Calculated properties

Within r2SCAN+rVV10//rev-vdW-DF2, CH2C adsorbed on Al-terminated Al3Ti(110) precovered with 10.7 C per nm² (1.4 nm² cell) (remark: the same calculation in rev-vdW-DF2 missed its lab check on clean surfaces; the surface itself rearranges; the layer rearranges into a lower form than its reference; the layer has a lower arrangement that the search missed; may include a further rebuilding of the surface) is found to have a formation energy (against CH4(g) and H2(g)) of 1.70 eV. Vacancy-mediated beryllium diffusion in molybdenum phosphide (P-6m2) (on Mo's site, paired with a vacancy of Mo) was studied in optB86b-vdW on r2SCAN geometries (remark: not checked against measurements; a structure wasn't relaxed in its final electronic state; an upper bound; activation energies built on it missed their lab check), where its migration barrier (within the (001) plane) equals 3.87 eV, its upper bound on the migration barrier (in all three dimensions) equals 4.16 eV and its top of the highest hop in which the guest moves (above the lowest guest-vacancy pair) equals 2.96 eV. Within RPBE//rev-vdW-DF2, an adlayer of vtms on Al/Cu-terminated θ-CuAl2(101) (1.41 nm² cell, vtms: vinyltrimethylsilane, SiC5H12) (remark: not checked against measurements; the surface itself rearranges; a forced packing, past saturation) is found to have a mean adsorption energy per adsorbate (negative if bound) (4.3 per nm²) of 1.98 eV. Within CCSD(T)//ωB97X-D3(BJ), the gas-phase dissociation Si(NMe2)2(OH) → Si(NMe2)(OH) + NMe2 (remark: not checked against measurements) is found to have a bond dissociation energy at 0 K of 1.88 eV. the reaction AlH(CH3)2* → AlH(CH3)* + CH3* on Al-terminated γ-TiAl(110) precovered with 4.4 N(CH3)2 per nm² (1.37 nm² cell) was studied in RPBE//rev-vdW-DF2 (remark: the layer rearranges into a higher form than its reference, and a lower one may exist; an adsorbed state may be short-lived; only an estimate, as no saddle converged; further bonds break past the saddle; the reactant is unbound in this method, so this means little), where its activation barrier from the adsorbed reactant equals 0.56 eV. Within r2SCAN, a freestanding NW (wire axis ∥ [100], D = 0.47 nm) of ScAl (Pm-3m) (3 atoms per repeat, as Al2Sc) (remark: not checked against measurements; the relaxation wasn't fully converged; magnetic here, unlike the bulk, perhaps spuriously) is found to have an excess energy over the bulk crystal (0 K, surplus atoms referred to Al metal) of 1.688 eV/atom and an excess energy per nominal surface area (0 K, surplus atoms referred to Al metal) of 1.64 J/m². the reaction SiCl4* → SiCl3* + Cl* on Si-terminated TaSi2(10-12) precovered with 11.8 Si per nm² (1.53 nm² cell) was studied in harmonic transition-state theory on rev-vdW-DF2 (remark: this method missed its lab check on clean surfaces' barriers; DFT didn't follow the whole path; may be too fast, as any rise to the separated fragments isn't counted), where its log10 of the forward rate constant in s⁻¹ (200 °C) equals 6.6, its log10 of the forward rate constant in s⁻¹ (300 °C) equals 7.5, its log10 of the forward rate constant in s⁻¹ (400 °C) equals 8.2 and its log10 of the reaction probability per collision from the gas (300 °C) equals -4.3. Within rev-vdW-DF2, substitutional Ag at the Ti site 3.1 Å below the Si/Ti-terminated TiSi(210) surface (axes b < c < a) (remark: this method missed its lab check on pure metals) is found to have a substitution energy (Ag taken from solid Ag, Ti returned to solid Ti) of 2.98 eV and a segregation energy (from the like site 5.1 Å deep, negative if this site is favored) of -0.28 eV. An ordered monolayer of the silanetriol C6H3F5O3Si (O-H* + R-Si(OH)3 → O-Si(OH)2R* + H2O, R = pentafluorophenyl) on hydroxyl-covered (0001) plane of α-phase Al2O3 with 15.3 × 10¹⁴ bridging OH groups per cm² was studied in BEEF-vdW on rev-vdW-DF2 geometries (remark: this kind of calculation missed its lab check; the silanes aren't cross-linked), where its packing density with the lowest energy per molecule (out of 2.56 and 3.41) equals 2.56 molecules/nm². Within r2SCAN, the nitrogen-phosphorus pair (N_i–P_N) in gallium nitride (charge -1, C1 symmetry, atom: the defect's P, with 1 N and 3 Ga as neighbours) is found to have an on-site force constant (stiffest axis, with all other atoms held) of 35.3 eV/Å², an on-site force constant (middle axis, with all other atoms held) of 29.4 eV/Å² and an on-site force constant (softest axis, with all other atoms held) of 8.33 eV/Å². Within r2SCAN+rVV10, a Pca2_1 Hf0.5Zr0.5O2 (001) slab in vacuum (6 cation layers) (polar axis c, Hf and Zr in alternate planes, 1×2 cell, with 2 × (OH⁻ added on the positive face and H⁺ added on the negative face), doped with 2 Ga for Hf and 1 O vacancy per 53 Å² cell, dopants in the outermost cation layer at the polarization's negative face) (remark: this method missed its lab check; includes a lasting rearrangement of the host; the doped film is only metastable with the dopants in the middle; includes a lasting rearrangement of the host with the dopants in the middle; includes a rearrangement of a face with the dopants in the middle) is found to have a segregation energy from the film's middle (negative if favorable) of -0.898 eV per Ga. Within RPBE ΔSCF on r2SCAN+rVV10 geometries, a Ru atom (bonded to H and 6 C, and to 2 Si and Ni of the surface) of intact adsorbed Ru(EtCp)2 on pristine (010) facet of Pnma NiSi (smallest lattice constant b) (coverage 0.44 per nm²) (remark: its lab check passed, but had no case like this; the thin slab distorts; the surface is metastable, as it has a lower form; partly dissociated, with a bond stretched by over 18%; its calibration, in a metal, may not carry over; less sure for a transition metal in a compound) is found to have a core-level Ru 3d5/2 binding energy (from the Fermi level, calibrated to one measured line) of 280.01 eV.